Simulation summary

Task: estimate the ωB97M-V//ωB97X-D3(BJ) result for the CI3⁻ + Cl dissociation channel of isolated CClI3⁻ (remark: not checked against measurements).
Answer: dissociation energy at 0 K 2.35 eV

Q: What does transition-state theory on optB88-vdW//r2SCAN+rVV10 give for the reaction OH* + nPrCOOH → C4H7O2* + H2O (nPrCOOH = butanoic acid) on methylated amorphous SiO2 with 2.8 Si-CH3/nm² and 1.4 OH/nm² (model of SiOCH) (1.45 nm² periodic slab, gas held at 10 Pa) (remark: not checked against measurements; one patch of a glass that a learned potential made; the slab may have a lower form)?
A: The Ea,des of the gaseous product at 250 °C (Arrhenius) is 0.31 eV and the lg(k_des/s⁻¹) for gaseous product desorption, T = 250 °C is 11.7.

Q: What does r²SCAN give for a pair made of hydrogen in an interstitial position and hydrogen in an interstitial position in monoclinic zirconium dioxide (defect charge 0, C1 point symmetry)?
A: The bond length r(H–H) in the defect center is 0.743 angstrom and the net integrated spin magnetization is 0 μB.

Q: What does r²SCAN give for interstitial H in amorphous InGaZnO4 (cooled at 3 K/ps) (charge -1, with H bonded to Ga at 1.64 Å, Zn at 1.84 Å, and 2.45 Å from the nearest O) (remark: a learned potential made the glass; this method's wavenumbers just missed their lab check)?
A: The wavenumber of the stiffest harmonic H mode is 1643 cm⁻¹ and the net atomic charge of H from Bader analysis is -0.48 e.

Q: What does B2GP-PLYP-D3(BJ)//ωB97X-D3(BJ) give for the gas-phase dissociative ionization e⁻ + BMe(NH2)2 → BMe(NH2) + NH2⁺ + 2 e⁻ (remark: not checked against measurements)?
A: The thermodynamic threshold energy at 0 K is 16.47 eV.

Q: What does RPBE give for a 2-atom Ta cluster on Ir(111) (lowest form found, unreacted with the surface) (remark: the same calculation in r2SCAN+rVV10 missed its lab check)?
A: The energy per atom to break the cluster up completely into isolated adatoms on the surface is -0.26 eV, the reaction energy for cluster(N) → cluster(N−1) + isolated adatom, all adsorbed is -0.52 eV, the per-atom energy with the bulk metal as zero is 0.29 eV and the Eb = (E_slab + n E_atom − E_cluster/slab)/n is 7.18 eV.

Q: What does ωB97M-V/SMD//B3LYP-D4 with no outer waters give for the aqueous conversion of [In(C9H6NO)(H2O)4]²⁺ (octahedral, singlet, ligand bound by 1 phenolic O and 1 ring N) to [In(C9H7NO)(OH)(H2O)4]²⁺ (octahedral, singlet, ligand bound by 1 phenolic O, protonated at ring N) (balanced by liquid water; ligand, in any protonation state: 8-hydroxyquinolinate) (remark: not checked against measurements; a structure keeps a stray imaginary mode)?
A: The ΔG°(25 °C) is 31.9 kJ/mol.

Q: What does r2SCAN+rVV10//rev-vdW-DF2 give for SiH2Br adsorbed on the (10-12) facet of NbSi2 with Si as the terminating layer (remark: the same calculation in rev-vdW-DF2 missed its lab check; some starts fell apart, so it may be short-lived)?
A: The formation energy E_f with respect to gaseous SiH4, HBr and H2 is -1.90 eV.

Task: estimate the transition-state theory on rev-vdW-DF2//r2SCAN+rVV10 result for the reaction AlEt3 → C6H14Al* + H* (by C-H scission; AlEt3 = triethylaluminium) on bare Cu(111) (0.88 nm² cell, gas at 10 Pa) (remark: this method missed its lab check on sticking probabilities; assumes that the H is carried off; crowded by its periodic images).
Answer: log10(net TOF / s⁻¹) at 150 °C, without competing reactions 1.5, log10(net TOF / s⁻¹) at 250 °C, without competing reactions 1.0, log10(net TOF / s⁻¹) at 350 °C, without competing reactions 0.7 and log10(net TOF / s⁻¹) at 450 °C, without competing reactions 0.5

Q: What does rev-vdW-DF2 give for decomposition of adsorbed SiH3SiH2 to adsorbed SiH3 and adsorbed SiH2 on the Mo(321) surface (remark: this method missed its lab check; an adsorbate has partly split; the barrier may be far too high, as the path may not begin at the reactant's lowest pose)?
A: The activation energy (Ea) relative to the adsorbed reactant state is 0.69 eV.

Task: estimate the B3LYP-D4/C-PCM with 12 explicit outer waters result for the dication [Ni(NH3)3(H2O)3]²⁺ in water (six-coordinate octahedral, total spin 1).
Answer: average Ni–N(NH₃) bond distance 2.103 angstrom, mean nickel–oxygen distance for inner-sphere water ligands 2.158 angstrom, total number of HBs donated to the outer solvating waters 7 and no. of H-bonds accepted from outer H₂O 3

Q: What does r²SCAN give for Mg in place of Si in the a-SiO2 stack between Mo(110) electrodes, with an added 1.8 O/nm² (3.2 angstrom from the electrode's outer atomic plane at interface no. 1, inside non-crystalline SiO2, bonding partners 4 O, 8.9×10¹³ per square centimetre) (remark: one site in one model; includes another atom's leaving its site; includes a wider rearrangement of the stack; only its sign was checked against measurements)?
A: The electron Schottky barrier shift (positive if the effective work function rises) is -0.10 eV.

Q: What does HSE06 on r2SCAN+rVV10 geometries give for HfO2 in the centrosymmetric, antipolar orthorhombic Pbca structure (coherent with the (101) plane of the polar phase at +2% biaxial strain, in its own most stable orientation) (remark: not checked against measurements)?
A: The ΔE_HOMO relative to the polar Pca2_1 film, aligned at the anions is -0.12 eV and the conduction band edge relative to that of the polar Pca21 film, with levels aligned at the anions is -0.26 eV.

Q: What does LAK ΔSCF on r2SCAN geometries give for the nearest metal to an H on metal at an O vacancy holding one H (charge -1; with two electrons trapped on metals) in amorphous In-Ga-Zn oxide (In:Ga:Zn = 10:1:1) (remark: not checked against measurements; a learned potential made the glass; without the cell's charged background, about 0.2 eV higher per unit of positive charge; most sites may ionize in a larger cell; some sites include a lasting rearrangement of the glass; most sites are probably less stable than at charge +1)?
A: The ΔEB(In 3d) relative to the In average in the defect-free film (mean of 7 sites where the atom is In) is 0.14 eV, the In 3d XPS binding-energy shift from the element's average in the defect-free film (lowest of 7 sites occupied by In) is -0.02 eV and the In 3d core-level shift (CLS) from the mean In 3d BE of the defect-free film, maximum across the 7 sites that are In is 0.37 eV.

Task: estimate the scalar-relativistic r2SCAN result for a single gas-phase pair of neutral K and Tc atoms (classical trajectories on the repulsive branch of the lowest potential curve found, K impinging on stationary Tc, laboratory impact energy) (remark: not checked against measurements).
Answer: nuclear stopping cross section per target atom at a projectile energy of 140 eV 225 eV Å², nuclear stopping cross section per target atom at a projectile energy of 420 eV 415 eV Å², nuclear stopping cross section per target atom at a projectile energy of 1399 eV 736 eV Å² and nuclear stopping cross section per target atom at a projectile energy of 4198 eV 1080 eV Å²

Task: estimate the r2SCAN+rVV10 result for the reaction AlCl3* → Al vacancy + AlCl3(g) at a top Al atom (originally bonded to 2 O and 2 F) on amorphous Al2O3 with 7.2 F/nm² (simulation cell with a 1.11 nm² cross-section parallel to the surface) (remark: not checked against measurements; a state may be metastable; one patch of a glass that a learned potential made; the surface is metastable, as it has a lower form).
Answer: etch product desorption energy 2.13 eV

Task: estimate the ωB97M-V/SMD//B3LYP-D4 result for the conversion of [PH(O)2F]⁻ and H2O to [PH(O)2(OH)]⁻ and HF in water (1 M in pure H2O, no dissociation, no explicit solvent waters) (remark: checked against only a few measurements; the continuum hydrates HF too weakly).
Answer: ΔrG(25 °C) 30.7 kJ/mol and reaction electronic energy 37.6 kJ/mol

Task: estimate the HSE06 ΔSCF on r2SCAN geometries result for a Zn atom (neighbours O at 1.88, 1.92, 2.07 and 2.17 Å; nearest metal In at 2.89 Å) in amorphous 2:1:2 indium-gallium-zinc oxide (quenched structure 1, no defects) (remark: not checked against measurements; a learned potential made the glass).
Answer: ΔBE(Zn 2p) relative to the Zn mean in the defect-free film -0.05 eV

Task: estimate the GGA-PBEsol result for polar orthorhombic (Pca2_1) ZrO2, La on 3.12% of cation sites, Y on 3.12% of cation sites, compensating O vacancies on 1.56% of O sites (stress-free, single Zr30LaYO63 special quasirandom structure, collective polarization reversal through the nonpolar tetragonal intermediate) (remark: not checked against measurements).
Answer: energy barrier to polarisation reversal, ΔEb 34.6 meV per formula unit, energy of the switched state referenced to the as-built state, dopants staying on the same sites 23.4 meV per formula unit and spontaneous polarization Ps (half the switched charge along c) 48.1 μC/cm²

Q: What does DD-r2SCAN give for a carbon–silicon divacancy in beta-silicon carbide (lowest-energy configuration for each charge state) (remark: not checked against measurements)?
A: The lowest eigenvalue of the elastic dipole tensor in charge state +1, with the Fermi level at the VBM (positive for lattice expansion) is -4.1 eV, the middle of the three eigenvalues of the elastic dipole P, charge state q = +1, Fermi level pinned at the VBM, P > 0 for expansion is -1.4 eV and the most positive principal value of the elastic dipole tensor for charge state +1, Fermi level pinned at the VBM (positive for an expansive defect) is 7.4 eV.

Q: What does transition-state theory on r2SCAN+rVV10 give for RuO4 adsorbed on a full inhibitor layer of 2,2,6,6-tetramethyl-3,5-heptanedione (enol) (bound by Hthd + NH2* → C11H19O2* + NH3; 1.7 per nm²), less one molecule per cell, on amorphous Si3N4 with surface densities of 4.3 NH2 and 4.3 NH per nm² (cell footprint 1.16 nm²) (remark: not checked against measurements; one patch of a glass that a learned potential made; the reference layer relaxed to a lower form; the slab has a lower form; with estimated vibrations)?
A: The Arrhenius Ea for molecular desorption at 250 °C is 0.67 eV, the log10 of the frequency factor for molecular desorption in s⁻¹ at 250 °C is 15.4, the log10 of the rate constant for non-dissociative desorption in s⁻¹ at 150 °C is 7.4, the log10 of the rate constant for non-dissociative desorption in s⁻¹ at 250 °C is 8.9 and the log10 of the rate constant for non-dissociative desorption in s⁻¹ at 350 °C is 10.0.

Q: What does optB88-vdW//PBE0-D3(BJ) give for the gas-phase reaction Ir(EtCp)(chd) → Ir(CH3)(chd) + cyclo[C(CH2)CHCHCHCH] (chd: 1,3-cyclohexadiene) (remark: not checked against measurements)?
A: The enthalpy of reaction at 298 K is 286.7 kJ/mol.

Task: estimate the RPBE//rev-vdW-DF2 result for the surface reaction Co(CH3CH(CH3)NCHCHNC(CH3)CH3)(ads) → Co(ads) + CH3CH(CH3)NCHCHNC(CH3)CH3(ads) on CoAl(110), Al/Co-terminated (remark: this method puts whole depositions too far uphill; may include the slab's own magnetism; the program warned about an electronic state).
Answer: ΔE of reaction with adsorbates at infinite separation -0.10 eV

Task: estimate the ωB97M-V//ωB97X-D3(BJ) result for the RuCl(CO)3⁻ + Cl dissociation channel of isolated RuCl2(CO)3⁻ (remark: not checked against measurements).
Answer: dissociation energy at 0 K 3.09 eV

Q: What does scalar-relativistic r2SCAN give for a single gas-phase pair of neutral Zr and Sb atoms (lowest unrestricted SCF solution located)?
A: The mean-square total spin ⟨S²⟩ at a distance of 0.8 Å is 0.75, the mean-square total spin ⟨S²⟩ at a distance of 0.9 Å is 0.75, the mean-square total spin ⟨S²⟩ at a distance of 1 Å is 0.75, the mean-square total spin ⟨S²⟩ at a distance of 1.1 Å is 0.75, the mean-square total spin ⟨S²⟩ at a distance of 1.2 Å is 1.26 and the mean-square total spin ⟨S²⟩ at a distance of 1.3 Å is 3.76.

Q: What does harmonic transition-state theory on optB88-vdW//rev-vdW-DF2 give for CH3Cl* → CH3* + Cl* on Al/Ir-terminated IrAl(110) (remark: the same calculation in rev-vdW-DF2 missed its lab check on barriers)?
A: The log10(k1/s⁻¹), forward step, T = 200 °C is 5.4, the log10(k1/s⁻¹), forward step, T = 300 °C is 6.9, the log10(k1/s⁻¹), forward step, T = 400 °C is 8.0, the log10 kb (s⁻¹ per site, unit coverages) at 300 °C is -2.7 and the log10 of the probability of reaction per surface impingement from the gas at 300 °C is -4.9.

Q: What does r²SCAN give for fluorine in an interstitial position in dinickel silicide (Ni2Si) (#62) (p(HF) = p(H2) = 1 bar, assuming no compound formation) (remark: not checked against measurements)?
A: The common logarithm of the equilibrium F-to-host atom ratio in solid solution at 100 °C is -56.4, the common logarithm of the equilibrium F-to-host atom ratio in solid solution at 400 °C is -33.4 and the common logarithm of the equilibrium F-to-host atom ratio in solid solution at 800 °C is -22.6.

Task: estimate the rev-vdW-DF2 result for SH on N's site in free-standing monolayer h-BN (remark: a lower bound, as the guest's own compounds aren't counted; not checked against measurements).
Answer: formation energy when neutral (B-rich, with S from α-S and H from H2 gas) 0.72 eV and formation energy when neutral (N-rich, with S from α-S and H from H2 gas) 3.27 eV

Task: estimate the r²SCAN result for Cl substituting for O in a TiN(001)/monoclinic ZrO2(010)/TiN(001) stack (2.3 Å from the outermost atomic plane of the electrode at interface 1, coordinated by 1 Ti and 2 Zr, 9.2×10¹³ cm⁻²) (remark: one site in one model; includes another atom's leaving its site).
Answer: electrons donated by the defect to the electrode (Bader) 0.39, distance from the Cl atom to its nearest bonded neighbour, Zr 2.53 angstrom and Bader charge on Cl -0.73 e

Q: What does harmonic transition-state theory on rev-vdW-DF2 give for Cl scission step SiClOC(CH3)(CHC(CH3)(O))* → SiOC(CH3)(CHC(CH3)(O))* + Cl* on the Si termination of CoSi2(111) (remark: this method missed its lab check on barriers)?
A: The log10(k1/s⁻¹), forward step, T = 200 °C is 2.1, the log10(k1/s⁻¹), forward step, T = 300 °C is 4.0, the log10(k1/s⁻¹), forward step, T = 400 °C is 5.3 and the log10 kb (s⁻¹ per site, unit coverages) at 300 °C is 7.0.

Q: What does CCSD(T)//ωB97X-D3(BJ) give for the GeCl2⁺ + PH3 + 2e⁻ channel in electron ionization of gas-phase GeCl2(PH3) (remark: not checked against measurements)?
A: The thermodynamic threshold energy at 0 K is 10.51 eV.

Task: estimate the RPBE result for migration of the Zr_Ag–Va_Ag pair in fcc silver (path: the lowest for long-range travel).
Answer: migration barrier Em 0.72 eV